DFT results

DFT (r2SCAN) gives YCoSn in No. 189 a D_calc of 7.31 g/cm^3.
DFT (r2SCAN) gives TiAu2 in No. 139 (remark: elastically unstable) a D_calc of 14.5 g/cm^3.
r2SCAN+U gives cubic double perovskite Sr2NiIrO6 a D_calc of 7.11 g/cm^3.
DFT (r2SCAN) gives Mg2Rh2B in No. 65 (remark: elastically unstable) a D_calc of 6.18 g/cm^3.